According to r2SCAN+rVV10, CaCO3·5H2O in Cc has an enthalpy of formation of -1.40 eV/atom. At the PBEsol+DMFT at 600 K level, CrRu4Ga2Al in I4mm (double counting: following, kelvin: 600) shows a spectral weight on magnetic ions normalised to the total at the poorer edge of the DMFT energy gap, assigned 0 if there is no gap or a broad band sets it of 0.00 %. According to DFT (r2SCAN), the (100) half-Heusler MgNiSb surface (no spin) has a surface energy of 1.23 J/m^2. At the r2SCAN+rVV10 level, Fe2Se3 in C2/m shows a crystal density of 4.74 g/cm^3 and an atomisation energy per atom of 3.91 eV/atom. At the r2SCAN, calibrated level, ScFe10Co5Be32 in F-43m (element: Fe) shows a ⁵⁷Fe Mössbauer isomer shift δ of 0.15 mm/s. At the DFT (r2SCAN) level, the (121) surface of ErFe4Si2 in Pnnm shows a surface energy of 2.03 J/m^2. At the DFT (r2SCAN) level, Mo3N4 in Cmc21 shows a crystal density of 7.56 g/cm^3, an atomisation energy per atom of 5.67 eV/atom and an electronic DOS g(EF) of 0.04 per eV per atom. At the rev-vdW-DF2 level, Cs2RbI2 in Cmcm shows an enthalpy of formation of -1.24 eV/atom.